Calculated properties

r2SCAN gives an O atom (of a hydroxyl; neighbours Ga at 1.87 Å (which has 4 O), Zn at 1.94 Å (4 O); H at 1.002 Å; 1.0 Å from the defect) at interstitial H (charge -1; as a hydroxyl; nearest metals Ga at 2.3 Å, Zn at 2.4 Å, In at 3.0 Å, Ga at 3.1 Å and In at 3.1 Å) in amorphous phase of In-Ga-Zn-O with 1:1:2 cation stoichiometry (remark: not checked against measurements; a learned potential made the glass; it may ionize in a larger cell; metals trap two of the electrons, and in HSE06 such forms are almost never as stable as charge +1; without the cell's charged background, about 0.2 eV higher per unit of positive charge; with the core hole its sign may differ) an initial-state O 1s core-level binding energy shift relative to the O average in the defect-free film of 0.40 eV and a defect-induced initial-state shift in the O 1s binding energy of the same atom of 0.67 eV.
B2GP-PLYP-D3(BJ)//ωB97X-D3(BJ) gives the gas-phase ion-pair formation e⁻ + Si(OMe)3(dmae) → Si(OMe)2(dmae)⁺ + OCH3⁻ + e⁻ (dmae: 2-dimethylaminoethoxo) (remark: not checked against measurements) a 0 K thermochemical limit for the reaction of 7.41 eV.
HSE06 on r2SCAN geometries gives a hydroxyl's H at interstitial H (charge -1; with two electrons trapped on metals) in amorphous phase of In-Ga-Zn-O with 1:3:6 cation stoichiometry (remark: such values missed their lab check, which had only other elements; a learned potential made the glass; some sites may ionize in a larger cell; some sites include a lasting rearrangement of the glass; most sites are probably less stable than at charge +1) an average absolute value of C_Q(²H) across 32 sites of 0.246 MHz, a lower end of the range of ²H C_Q magnitudes at 32 sites of 0.185 MHz, a max abs(C_Q) for ²H over 32 sites of 0.304 MHz, a 1σ dispersion in the magnitude of C_Q (e²qQ/h) for ²H over 32 sites of 0.036 MHz, a mean magnitude of the ²H quadrupolar coupling constant C_Q over the 7 sites whose O is bonded to 1 Ga and 1 Zn of 0.259 MHz and a mean magnitude of the ²H quadrupolar coupling constant C_Q over the 9 sites whose O is bonded to 1 Ga and 2 Zn of 0.241 MHz.
LAK + Boltzmann transport with a constant mean free path gives Ti2Ni-type Mg2Pd (DFT-r2SCAN optimised crystal structure) (remark: the same calculation in r2SCAN missed its lab check) an ordinary low-field Hall coefficient RH at 295 K (negative for electrons) of 0.951 ×10⁻¹⁰ m³/C.
optB88-vdW on rev-vdW-DF2 geometries gives an ordered monolayer of C6H6O (R-OH → RO* + ½ H2, R = phenyl) on clean nickel (111) surface (grafting density 3.21 molecules/nm², 1 per simulation cell) (remark: not checked against measurements; noisy by about 0.05 eV) a work function Φ of the uncoated substrate of 5.38 eV.
harmonic transition-state theory on optB88-vdW//rev-vdW-DF2 gives the reaction SiI3CH2CHCH2* → CH2CHCH2* + SiI3* on Co/Si-terminated CoSi2(110) (remark: the same calculation in rev-vdW-DF2 missed its lab check on barriers) a log10 of the rate constant of the forward reaction in s⁻¹ at 200 °C of 1.4, a log10 of the rate constant of the forward reaction in s⁻¹ at 300 °C of 3.6, a log10 of the rate constant of the forward reaction in s⁻¹ at 400 °C of 5.2, a log10 of the site-normalized backward rate constant in s⁻¹ at unit coverages, 300 °C of -3.4 and a common logarithm of the reaction probability per molecule striking the surface from the gas at 300 °C of -1.3.
PBEsol on HSE06 geometries predicts that Y on the Al site paired with the N self-interstitial (Y_Al–N_i) in aluminum nitride (charge +1, spin 1, about C1 symmetry, nucleus: Al with 4 N at 1.81 to 1.86 Å, 1.81 Å from the atom with the most spin) has a ²⁷Al CQ of 11.0 MHz and an integrated spin magnetization in the atom's Voronoi volume of 0.033 electrons.
HSE06-D3(BJ)//r2SCAN+rVV10 predicts that the etch step (*N)3Si(NH2) + HF(g) + NH3(g) → (*N)2SiF(NH2) + *NH + NH3(g) (HF breaking the Si-N back bond, with NH3 as the proton's relay) on β-Si3N4(10-10) slab capped with 4.5 NH2/nm² and 4.5 NH/nm² (simulation box with 1.32 nm² in-plane area) (remark: not checked against measurements) has an E(slab with both reactants co-adsorbed) − E(slab) − ΣE(isolated molecules) of -1.42 eV, a reaction energy ΔEr (free reactants → free products) of -0.39 eV and a reaction energy from separated reactants to separated products at the most favorable site found of -0.63 eV.
TASK predicts that V_Ga near the SiO2/(1-100)-oriented GaN interface (depth 3.4 Å in GaN from interface 2, 4 N nearest neighbours) (remark: one site in one model; the defect moves or rebonds away from this site; the same calculation in HSE06 missed its lab check) has an ε(+3/+2) − E_VBM, GaN of 1.32 eV.
HSE06 on r2SCAN geometries predicts that a Zn atom (bonded to 4 O at 1.91 to 2.14 Å) in amorphous In-Ga-Zn oxide (In:Ga:Zn = 1:1:4) (defect-free, quenched sample 6) (remark: such values missed their lab check; a learned potential made the glass) has a zinc-67 quadrupolar coupling C_Q of -22.7 MHz.
HSE06 predicts that Ag on the Ga site (Ag_Ga) in CuAu-I ordered In0.5Ga0.5As in #115 (atomically ordered alloy, global-minimum geometry for each charge state q) (remark: not checked against measurements) has a change in defect formation energy at -1.5% volumetric strain under hydrostatic deformation, charge state -2, Fermi level at the VBM of 47 meV, a change in defect formation energy at +1.5% volumetric strain under hydrostatic deformation, charge state -2, Fermi level at the VBM of -47 meV, a change in defect formation energy at -2% biaxial strain in the (001) plane for charge state -2, with the Fermi level at the VBM of -57 meV, a change in defect formation energy at -1% strain under uniaxial stress along [100] of the tetragonal cell for charge state -2, Fermi level at the VBM of -88 meV and a change in defect formation energy at +1% strain under uniaxial stress along [100] of the tetragonal cell for charge state -2, Fermi level at the VBM of -65 meV.
r2SCAN + transition-state theory gives H interstitial in amorphous In-Ga-O (In:Ga = 1:2) (independent structural model 2 with 180 atoms) (remark: a learned potential made the glass; not checked against measurements) a H/D diffusivity ratio, DH/DD, at 100 °C of 1.7, a H/D diffusivity ratio, DH/DD, at 200 °C of 1.7 and a H/D diffusivity ratio, DH/DD, at 300 °C of 1.7.
r2SCAN gives an O atom (bonded to 4 Zn; 3.57 Å from the defect) at interstitial H (charge -1; as a hydroxyl; nearest metals Zn at 2.4 Å, Ga at 2.4 Å, Zn at 2.5 Å, Zn at 2.7 Å and Zn at 2.7 Å) in a-Ga-Zn-O (cation ratio Ga:Zn = 1:5) (remark: such values missed their lab check; a learned potential made the glass; metals trap two of the electrons, and in HSE06 such forms are almost never as stable as charge +1; includes a lasting rearrangement of the glass; the sign means little, as η is near 1) a NQCC C_Q for ¹⁷O of -1.23 MHz and an electric-field-gradient (EFG) asymmetry η of 0.90.
r2SCAN gives a Zn atom (bonded to 4 O at 1.93 to 2.02 Å) (the lower in coupling of 2 such) in amorphous phase of In-Ga-Zn-O with 3:2:1 cation stoichiometry (defect-free, melt-quenched sample 7) (remark: such values missed their lab check; a learned potential made the glass) a zinc-67 quadrupolar coupling C_Q of 18.6 MHz and an electric-field-gradient (EFG) asymmetry η of 0.26.
rev-vdW-DF2 gives H out-diffusion at the Ir(111) surface (10.3 H/nm² adlayer (6/cell), weakest-bound atom, 2.15–4.3 Å deep → subsurface ≤ 2.15 Å deep, most stable site of each range, rest on the surface) (remark: not checked against measurements; not the effective barrier, as the route passes a lower minimum that would trap the atom) an ETS − EIS without zero-point energy of 0.31 eV.
HSE06 gives N at the Si site with added H near the SiO2/Si(001) interface, interface structure 3 (z = 7.3 Å into Si, with z = 0 at interface 1) (remark: one site in one model; shallow levels aren't counted; the passivant doesn't stay bonded at the defect) a single stable charge state over the full range of EF in the Si gap of 0.00 e.
r2SCAN gives B substituting for Si at the coincidence interface of Si-terminated CoSi2(111) with Ti(0001) (one solute atom per 0.86 nm², matched at 7:12 surface cells, rotated by 10.9°, Ti strained by -2.2% and -2.2%) (remark: this method missed its lab check; an idealized interface, with no sites tried inside the Ti; the partner has distorted; the fracture surfaces are metastable; may depend strongly on the coverage; the host has moments that may be an artifact; the interface was relaxed in a higher electronic state; the conductor would break within itself first) a Rice-Wang ΔW_sep per solute, solute retained on the cleaved CoSi2 surface (< 0 embrittling) of 0.74 eV and a ΔW_sep (solute on the CoSi2 fracture surface) of 0.14 J m⁻².
harmonic transition-state theory on RPBE//rev-vdW-DF2 gives the ring-opening step cyclo[CCHCHCHCHCH]* -> CHCHCHCHCCH* on the Cu(111) surface a log10 of the rate constant of the forward reaction in s⁻¹ at 200 °C of -17.4, a log10 of the rate constant of the forward reaction in s⁻¹ at 300 °C of -12.1, a log10 of the rate constant of the forward reaction in s⁻¹ at 400 °C of -8.4 and a log10 kr (s⁻¹) for the reverse reaction at 300 °C of 5.7.
r2SCAN+rVV10//rev-vdW-DF2 gives the reaction Ru(hfac)2(CO)2* → Ru(hfac)2(CO)* + CO* on Ru(0001) precovered with 13.2 Al per nm² (1.59 nm² cell, hfac: hexafluoroacetylacetonate) (remark: the same calculation in rev-vdW-DF2 missed its lab check on clean surfaces' barriers; the surface itself rearranges; an adsorbed state may be short-lived; the search may have missed a lower arrangement of the layer) a forward activation barrier from the adsorbed reactant of 0.13 eV.
HSE06 on r2SCAN geometries predicts that a Zn atom (bonded to 4 O; to 5 O without the defect; 2.46 Å from the defect) at an O vacancy holding two H (charge 0; as two H on metals; the missing O was bonded to 3 In and 1 Zn; nearest metals In at 2.0 Å, In at 2.1 Å, In at 2.4 Å, Zn at 2.7 Å and In at 3.3 Å) in a-In-Zn-O (cation ratio In:Zn = 2:1) (remark: such values missed their lab check; a learned potential made the glass) has a zinc-67 quadrupolar coupling C_Q of 30.7 MHz.
r2SCAN + T-matrix and Boltzmann transport predicts that interstitial Mo in cubic BAs in F-43m (neutral) (remark: this method missed its lab check) has a critical defect concentration for a 10% drop in κL at room temperature of 2.1e+17 per cm³ and a critical defect concentration for a 50% drop in κL at room temperature of 2.2e+18 per cm³.
HISS predicts that a C dangling bond (three Si back bonds) near the interface of SiO2 with the polar faces of 4H-SiC (0.8 Å into the 4H-SiC from interface 2, the C face, (000-1), of 4H-SiC against SiO2, total charge 0, reaction: C• + H2S → C-SH + H) (remark: one path at one site in one model; the bonds that change differ from those named; not checked against measurements) has a ΔE‡ (forward) of 2.34 eV.
r2SCAN gives polar orthorhombic (Pca21) ZrO2 with Ga on 6.25% of the cation sites and compensating vacancies on 1.56% of the O sites ((001) film at -3% biaxial strain, one quasi-random Zr30Ga2O63 cell, uniform polarization reversal with the polar and spacer layers swapping roles) (remark: not checked against measurements) a polarization switching barrier of 39.7 meV per formula unit, a ΔE(reversed − initial), same dopant site occupancy of 32.1 meV per formula unit and a half of the polarisation reversal 2P_s along the c-axis of 51.4 μC/cm2.
r2SCAN gives Zn on the Si site (Zn_Si) in β-silicon carbide (N↑ − N↓ equivalent to 3 μB at q = +1 and 2 μB at q = 0) (remark: such values missed their lab check) an E_rel (q = +1, from the q = 0 geometry) of 0.21 eV, a HR factor, q = +1, starting at the q = 0 geometry of 3.8, an effective phonon frequency ħΩ for charge state +1 in the +1/0 configuration coordinate diagram of 42 meV, an E_rel (q = 0, from the q = +1 geometry) of 0.20 eV, a HR factor, q = 0, starting at the q = +1 geometry of 3.3 and an effective phonon frequency ħΩ for charge state 0 in the +1/0 configuration coordinate diagram of 46 meV.
RPBE on rescaled r2SCAN geometries predicts that a freestanding 2.94 nm thick membrane with (11-20) surface orientation, made of tantalum nitride in #187 (20-layer slab) (remark: this method missed its lab check on elements' work functions) has a work function of 4.15 eV.
PBEsol on HSE06 geometries predicts that Sn on Ge's site next to a vacancy of Si in zinc-blende SiGe in F-43m (an ordered alloy, charge +1, spin 1/2, about Cs symmetry, nucleus: Si with 3 Ge at 2.39 to 2.44 Å and 1 Sn at 2.68 Å, 5.86 Å from the atom with the most spin) (remark: sensitive to the k-mesh; the isotropic part lacks core polarization) has a ²⁹Si isotropic hyperfine coupling constant of -37.7 MHz and a ²⁹Si dipolar hyperfine coupling T (A∥ = a_iso + 2T) of -6.73 MHz.
r2SCAN gives an O atom (bonded to 2 In and 1 Ga; 2.43 Å from the defect) at interstitial H (charge -1; as a hydroxyl; nearest metals Zn at 2.4 Å, In at 2.6 Å, Ga at 2.6 Å, In at 2.7 Å and In at 2.9 Å) in amorphous In-Ga-Zn oxide (In:Ga:Zn = 3:1:1) (remark: such values missed their lab check; a learned potential made the glass; metals trap two of the electrons, and in HSE06 such forms are almost never as stable as charge +1; includes a lasting rearrangement of the glass) a NQCC C_Q for ¹⁷O of 4.98 MHz and an electric-field-gradient (EFG) asymmetry η of 0.21.
LAK ΔSCF on r2SCAN geometries predicts that an O atom (neighbours Ga at 1.81 Å (which has 4 O), Zn at 1.91 Å (4 O), Zn at 1.96 Å (4 O); 2.28 Å from the defect) at an O vacancy (charge +2; the missing O was bonded to 2 Ga and 1 Zn; nearest metals Ga at 2.0 Å, Ga at 2.1 Å, Zn at 2.1 Å, Ga at 2.2 Å and Ga at 3.2 Å) in a-Ga-Zn-O (cation ratio Ga:Zn = 1:1) (remark: not checked against measurements; a learned potential made the glass; includes a lasting rearrangement of the glass; without the cell's charged background, about 0.2 eV higher per unit of positive charge) has a core-electron binding energy shift ΔCEBE of O 1s from the O mean in the defect-free film of -0.34 eV.
ωB97M-V//ωB97X-D3(BJ) gives gaseous Sc(NH2)(OEt)2 (name: amidodiethoxoscandium) a Sc 4s character of the excess-electron orbital in the relaxed anion of 38 %, a Sc 3d character of the excess-electron orbital in the relaxed anion of 28 %, a residual weight of the relaxed anion's extra-electron orbital after projecting out the occupied free-atom shells of 31 % and an excess-electron orbital RMS radius (optimised anion) of 2.8 Å.
PBEsol on HSE06 geometries predicts that interstitial Ir in α-Al2O3 in R-3c (charge +2, spin 1/2, about Ci symmetry, nucleus: Al with 6 O at 1.81 to 1.99 Å, 3.75 Å from the atom with the most spin, mean of 2 alike) has a ²⁷Al CQ of -4.75 MHz and an integrated spin magnetization in the atom's Voronoi volume of 0.005 electrons.
r2SCAN+rVV10 gives polar Pca2₁ Hf0.5Zr0.5O2 containing Sc on 12.5% of cation sites together with compensating O-site vacancies on 3.12% of O sites (+2% biaxially strained (001) film, disorder represented by a single Hf14Zr14Sc4O62 SQS, concerted polarization flip, polar and spacer layers exchanging roles) a mean distance moved by the anions relative to the cations of 0.441 Å and an average dynamical charge per anion along the switching path of -1.87 e.
r2SCAN+rVV10 predicts that the ligand transfer F* + HCOOH → HCOO* + HF, which hands HCOO to a top Zr atom (originally bonded to 6 F) on β-ZrF4(-111) (1.80 nm² cell) (remark: not checked against measurements; the product has a lower form) has a reaction energy ΔE = E(separated products) − E(separated reactants) of 0.64 eV and a reaction energy of the product desorption step of 0.38 eV.